rev-vdW-DF2 run on MgTaPt2 (space group P4/mmm), (110)-oriented surface, thickness t = 12.1 Å finished: vacuum work function = 4.72 eV
mBJ run on AlInO3 (space group C2/m) (remark: doubtful) finished: hole conductivity effective mass (directional harmonic mean) = 3.951 m_0
HSE06 run on ZnAlPS (space group R3m), (11-20)-oriented surface, thickness t = 5.7 Å finished: surface energy = 0.78 J/m2
PBEsol run on Pt2Cu (space group I4/mmm), (001)-oriented surface, thickness t = 5.6 Å finished: DOS near EF (about ±0.2 eV) = 1.803 states/eV per atom
HSE06 run on Ge2SeTe (space group Cm), (010)-oriented surface, thickness t = 6.1 Å finished: calculated band gap Eg = 1.15 eV
PBEsol run on SrCa3Au2P2 (space group Cm) (remark: doubtful: it relaxed to a cell whose proportions differ from the given one's by over 8%) finished: hole conductivity effective mass (directional harmonic mean) = 1.242 m_0, highest phonon frequency at q = 0 for the cell used in the calculation = 279.9 cm^-1, energy of mixing ΔE_mix (reference states: Sr2AuP and Ca2AuP, both in space group R3m) = 5.376 meV per atom
HSE06 run on HfTaSi (space group P4/nmm), (100)-oriented surface, thickness t = 5.7 Å (remark: doubtful: it includes the strain energy of another functional's geometry) finished: surface energy = 2.66 J/m2
r2SCAN run on Au2Sn3 (space group R-3c), Pt substituting for Au, 1 in 12 finished: a-axis length = 7.259 Å, cell length c = 16.30 Å, average nearest-neighbor distance at the 7-coordinate dopant site = 2.733 Å, change in average atomic volume = -0.719 %